When Ga2 Mo1 O6 (P42/mnm, No. 136) is calculated with r²SCAN, the stiffness matrix element C11 is 281 GPa, the stiffness matrix element C12 is 190 GPa, the stiffness matrix element C13 is 152 GPa, the stiffness matrix element C33 is 452 GPa, the stiffness matrix element C44 is 102 GPa and the stiffness matrix element C66 is 202 GPa.
When Cs2 F8 Sb1 (C2/m, No. 12) is calculated with r²SCAN, the magnetic moment is 0.09 μB per atom.
When CsDyCdSe3 (Cmcm) is calculated with r2SCAN+rVV10, the EFG tensor eigenvalue Vzz for Cs is 5.40 ×10²¹ V/m², the asymmetry parameter η of the Cs EFG tensor is 0.16, the magnitude of the Cs quadrupole coupling constant is 0.448 MHz, the Cs NQR frequency ν_NQR (highest line) is 0.096 MHz, the EFG tensor eigenvalue Vzz for Cd is -7.10 ×10²¹ V/m² and the asymmetry parameter η of the Cd EFG tensor is 0.06.
We ran r²SCAN on Sr4N2F5 (Immm) and found that its density of electronic states at εF is 0.15 per eV per atom.
We ran r2SCAN+rVV10 on At1 Cl1 K2 (R-3m, No. 166) and found that its m*_DOS (electrons) is 0.35 m_0, its effective density of states for electrons at T = 300 K is 5.1e+18 cm^-3, its energy offset of the second conduction band from the first is 1.90 eV, its hole eff. mass is 2.1 m_0, its hole density-of-states effective mass is 4.7 m_0 and its effective DOS Nv (T = 300 K) is 2.6e+20 cm^-3.
We ran r²SCAN on Au3 In2 Pd1 (C2/m, No. 12) and found that its hyperbolic bandwidth is 0.00 eV and its avg. Im ε_inter for λ from 800 to 2500 nm is 50.
When B6 Co23 (Fm-3m, No. 225) is calculated with r²SCAN, the interband ε2 at 3 eV is 15 and the interband ε2 at 5 eV is 7.0.
We ran r2SCAN+U on Mn3Cr3Nb2O16 (P1) and found that its stiffness matrix element C11 is 261 GPa, its stiffness matrix element C12 is 81.7 GPa, its stiffness matrix element C13 is 81.7 GPa, its stiffness matrix element C22 is 251 GPa, its stiffness matrix element C23 is 79.5 GPa and its stiffness matrix element C33 is 197 GPa.
When TaNb14Zn (P4/mmm) is calculated with r²SCAN, the real part of the dielectric function at 633 nm is -14 and the ε2 at 633 nm is 24.
We ran r²SCAN on Bi1 Zr3 (I-4, No. 82) and found that its shear modulus of elasticity is 44.0 GPa, its Young's modulus E is 115 GPa, its Poisson's ratio is 0.31, its volumetric mass density is 8.30 g/cm³, its B is 101 GPa and its universal elastic anisotropy (AU) is 0.14.
When Al1 Ir2 La2 (Immm, No. 71) is calculated with r²SCAN, the calculated band-gap energy (incl. SOC) is 0.00 eV.
We ran r2SCAN+rVV10 shifted to the HSE06 gap on AgAlSiSe4 (I-4) and found that its n⊥c (λ = 589 nm) is 2.69 and its index of refraction along c at a wavelength of 589 nm is 2.64.
When Ca4 Co3 Ni1 O24 Si8 (P1, No. 1) is calculated with r2SCAN+U, the bandgap pressure coefficient αP is -10.0 meV/GPa, the calculated bandgap volume deformation potential αV is 1.16 eV, the d(log moment)/d(log volume) is 0.01 and the B is 115 GPa.
We ran r2SCAN+rVV10 on Bi2 Ca1 Zn1 (I4/mmm, No. 139) and found that its interband ε2 at 3 eV is 22 and its interband ε2 at 5 eV is 7.4.
When Ag3 Y4 Zn1 (P4/mmm, No. 123) is calculated with r²SCAN, the V/N is 23.5 A^3/atom.
When Ga1 Ge3 Hf1 Sc1 (Amm2, No. 38) is calculated with r²SCAN, the formation energy per atom is -0.54 eV atom⁻¹.
We ran r2SCAN+rVV10 on AgSbSe2 (Cm) and found that its Sb–Se nearest-neighbor distance is 2.53 angstrom and its Ag–Se nearest-neighbor distance is 2.70 angstrom.
When Pt2 Sr1 Y1 Zn2 (P-3m1, No. 164) is calculated with r²SCAN, the Pt–Zn nearest-neighbor distance is 2.54 angstrom, the Y–Pt nearest-neighbor distance is 3.02 angstrom and the Sr–Zn nearest-neighbor distance is 3.36 angstrom.
We ran r²SCAN on Pd1 Rh6 Ru1 (P4/mmm, No. 123) and found that its Ru 4d electron count per atom (filled states) is 7.1, its occupied Ru 4d band centre relative to EF is -3.19 eV, its Rh 4d electron count per atom (filled states) is 8.1, its occupied Rh 4d band centre relative to EF is -3.04 eV, its Pd 4d electron count per atom (filled states) is 9.2 and its occupied Pd 4d band centre relative to EF is -3.41 eV.
We ran r²SCAN on As2 Hf1 Ti1 (P-6m2, No. 187) and found that its wavelength at the reflectance minimum is 440 nm and its dip reflectivity R_dip is 40 %.
We ran r²SCAN on Fe1 N3 Na1 U1 (P21/m, No. 11) and found that its formation energy per atom is -0.79 eV atom⁻¹.
When Ni12CuGa3 (P4/mmm) is calculated with r²SCAN, the ⟨V_Bader⟩(Ni) is 11.0 Å^3, the ⟨V_Bader⟩(Cu) is 10.6 Å^3 and the ⟨V_Bader⟩(Ga) is 10.9 Å^3.
We ran r2SCAN+rVV10 on C12H12I3N2Sb (P-1, No. 2) and found that its H–C nearest-neighbor distance is 1.08 angstrom, its N–C nearest-neighbor distance is 1.34 angstrom, its shortest C–C bond length is 1.38 angstrom, its N–Sb nearest-neighbor distance is 2.45 angstrom, its Sb–I nearest-neighbor distance is 2.84 angstrom and its H–I nearest-neighbor distance is 3.06 angstrom.
When YAl3 (P63/mmc) is calculated with r²SCAN, the 400–700 nm absorption cross section per volume of a sphere in water in the small-particle limit is 10 μm²/μm³ and the 700–1350 nm absorption cross section per volume of a sphere in water in the small-particle limit is 3.9 μm²/μm³.
When Ga1 La1 O3 (perovskite, Pnma) is measured, the density is 7.208 g/cm³ (from unit-cell volume). When Ga1 La1 O3 (Imma, No. 74) is calculated with r²SCAN, the volumetric mass density is 7.23 g/cm³.
We ran r²SCAN on Ga3 In1 Sn2 (Cmcm, No. 63) and found that its V/N is 23.8 A^3/atom.
We ran r2SCAN+U on F6 Sr1 V1 (P-1, No. 2) and found that its stiffness matrix element C11 is 67.9 GPa, its stiffness matrix element C12 is 44.3 GPa, its stiffness matrix element C13 is 37.8 GPa, its stiffness matrix element C22 is 75.6 GPa, its stiffness matrix element C23 is 34.7 GPa and its stiffness matrix element C33 is 75.1 GPa.
When Ba3 Mo1 O9 Zr2 (C2/m, No. 12) is calculated with r2SCAN+U, the O 2p electron count per atom (filled states) is 5.1 and the DOS-weighted average of E − E_VBM over occupied O 2p states is -3.22 eV.
When Cl1 I4 Tl5 (I4, No. 79) is calculated with r2SCAN+rVV10 shifted to the HSE06 gap, the calculated absorption onset relative to the band gap is 0.06 eV, the photon energy hν at the 10 per micron onset of direct absorption is 3.49 eV, the α_direct at λ = 589 nm is 0.00 per μm and the maximum theoretical PV efficiency for a 0.5-micrometer-thick absorber (direct absorption only) is 7.5 %.
We ran r²SCAN on MnFe2InC (C2/m) and found that its d(log moment)/d(log volume) is 0.88 and its B is 136 GPa.
We ran r²SCAN on F3 K1 Tl2 (Immm, No. 71) and found that its convex hull distance ΔE_hull is 37 meV/atom, its cohesive energy per atom is 3.47 eV atom⁻¹, its volumetric mass density is 6.78 g/cm³ and its ΔEf with SOC is -2.133 eV atom⁻¹.
When ThCo (Cmcm) is calculated with r²SCAN, the stiffness matrix element C11 is 200 GPa, the stiffness matrix element C12 is 67.9 GPa, the stiffness matrix element C13 is 104 GPa, the stiffness matrix element C22 is 118 GPa, the stiffness matrix element C23 is 80.2 GPa and the stiffness matrix element C33 is 150 GPa.